Simulation summary

Lu5Sn3O in P63/mcm by r2SCAN → average Bader charge of Lu 1.51 e, average Bader charge of Sn -2.00 e, average Bader charge of O -1.52 e
Sr3Pt4Ga4 in I-43m, #217 by r2SCAN → average Bader charge of Sr 1.40 e, average Bader charge of Pt -1.30 e, average Bader charge of Ga 0.25 e
K3WS4 in Pnma by r2SCAN+rVV10 → average Bader charge of K 0.83 e, average Bader charge of W 1.65 e, average Bader charge of S -1.03 e
NiRh4Ir4 in I4/mmm, #139 by r2SCAN → average Bader charge of Ni 0.30 e, average Bader charge of Rh 0.04 e, average Bader charge of Ir -0.12 e
Cs3CaNp2O9 in P3m1, #156 by r2SCAN+U → average Bader charge of Cs 0.84 e, average Bader charge of Ca 1.65 e, average Bader charge of Np 2.85 e, average Bader charge of O -1.10 e
Hf2MnGa3 in P63/mmc, #194 by r2SCAN → average Bader charge of Hf 1.09 e, average Bader charge of Mn -0.12 e, average Bader charge of Ga -0.69 e
MgVO(AsO4) in P212121 by r2SCAN → average Bader charge of Mg 1.77 e, average Bader charge of V 1.94 e, average Bader charge of As 2.84 e, average Bader charge of O -1.31 e
Ba2Tb2Co4O11 in P2, #3 by r2SCAN+U → average Bader charge of Ba 1.57 e, average Bader charge of Tb 2.23 e, average Bader charge of Co 1.53 e, average Bader charge of O -1.25 e
RbTl2AsBr6 in R-3, #148 by r2SCAN+rVV10 → average Bader charge of Rb 0.84 e, average Bader charge of Tl 0.70 e, average Bader charge of As 1.09 e, average Bader charge of Br -0.56 e
Ca2CuZn3 in Fmmm, #69 by r2SCAN → average Bader charge of Ca 1.38 e, average Bader charge of Cu -0.81 e, average Bader charge of Zn -0.65 e
BaIn6Sn2 in P4/mmm, #123 by r2SCAN → average Bader charge of Ba 1.25 e, average Bader charge of In 0.01 e, average Bader charge of Sn -0.67 e
Ti2Mn2Ir2AlSi in P-4m2 by r2SCAN → average Bader charge of Ti 1.44 e, average Bader charge of Mn -0.15 e, average Bader charge of Ir -2.43 e, average Bader charge of Al 1.98 e, average Bader charge of Si 0.30 e
CeFeSi in P4/nmm, #129 by r2SCAN → average Bader charge of Ce 1.18 e, average Bader charge of Fe -0.35 e, average Bader charge of Si -0.83 e
Mg2Ag2In in C2/c, #15 by r2SCAN → average Bader charge of Mg 1.52 e, average Bader charge of Ag -1.08 e, average Bader charge of In -0.87 e
CsMnInCl4 in P21/m, #11 by r2SCAN+U+rVV10 → average Bader charge of Cs 0.88 e, average Bader charge of Mn 1.38 e, average Bader charge of In 0.77 e, average Bader charge of Cl -0.76 e
Sr2MnZrS5 in Cmc21, #36 by r2SCAN → average Bader charge of Sr 1.55 e, average Bader charge of Mn 1.18 e, average Bader charge of Zr 2.21 e, average Bader charge of S -1.30 e
Pd7Cu2Ag3 in Fmmm, #69 by r2SCAN → average Bader charge of Pd -0.13 e, average Bader charge of Cu 0.29 e, average Bader charge of Ag 0.11 e
Pd6BP in P-31c, #163 by r2SCAN → average Bader charge of Pd -0.08 e, average Bader charge of B 0.28 e, average Bader charge of P 0.23 e
AmCl4 in P-1, #2 by r2SCAN+rVV10 → average Bader charge of Am 2.01 e, average Bader charge of Cl -0.50 e
ScHfPt in Pnma by r2SCAN → average Bader charge of Sc 1.55 e, average Bader charge of Hf 1.48 e, average Bader charge of Pt -3.03 e
Pd4Si in Cmmm, #65 by r2SCAN → average Bader charge of Pd -0.28 e, average Bader charge of Si 1.11 e
Sc2Ni2Si in Immm by r2SCAN → average Bader charge of Sc 1.53 e, average Bader charge of Ni -1.15 e, average Bader charge of Si -0.77 e
Ag2Zn(CO3)2 in C2/m, #12 by r2SCAN → average Bader charge of Ag 0.74 e, average Bader charge of Zn 1.50 e, average Bader charge of C 2.35 e, average Bader charge of O -1.28 e
Zr4NbGa3 in I4/mcm by r2SCAN → average Bader charge of Zr 1.10 e, average Bader charge of Nb 0.24 e, average Bader charge of Ga -1.54 e
WCo2B4 in Immm by r2SCAN → average Bader charge of W 1.25 e, average Bader charge of Co 0.26 e, average Bader charge of B -0.44 e
Y4As2PS in P2/m, #10 by r2SCAN → average Bader charge of Y 1.82 e, average Bader charge of As -1.88 e, average Bader charge of P -1.96 e, average Bader charge of S -1.57 e
SrIn6 in P4/nbm, #125 by r2SCAN → average Bader charge of Sr 1.37 e, average Bader charge of In -0.23 e
titanium dioxide in C2/m, #12 by r2SCAN → average Bader charge of Ti 2.36 e, average Bader charge of O -1.18 e
La3Ga5TaO14 in P321, #150 by r2SCAN → average Bader charge of La 2.23 e, average Bader charge of Ga 1.89 e, average Bader charge of Ta 2.79 e, average Bader charge of O -1.35 e
Sr2RhIr in Amm2 by r2SCAN → average Bader charge of Sr 1.30 e, average Bader charge of Rh -1.17 e, average Bader charge of Ir -1.44 e
Nb2Rh2Pd in C2/m, #12 by r2SCAN → average Bader charge of Nb 1.16 e, average Bader charge of Rh -0.82 e, average Bader charge of Pd -0.67 e
Lu2Zn17 in P63/mmc, #194 by r2SCAN → average Bader charge of Lu 1.60 e, average Bader charge of Zn -0.19 e